an Si_Hf–V_O pair at the 180° domain wall lying in the (010) plane of the polar o-phase (Pca2₁) of HfO₂ (defect complex of charge 0 at (0, 0, 0) and (0.25, -0.25, 0.25) in the paraelectric parent cell, 3-coordinated O site, one per 53 Å² of wall, tetragonal pattern unreversed, polar layers unshifted, oxygen staying within its cation tetrahedron as the wall advances) was studied in LDA on r2SCAN+rVV10 geometries (remark: not checked against measurements; the defect partly reverses its neighbours; the wall slides freely from some places; only estimated from the clean wall's barrier), where its overall activation energy for the domain wall to cross the defect, easier direction equals 1.081 eV and its maximum cumulative energy rise as the domain wall passes the defect, harder direction equals 1.487 eV.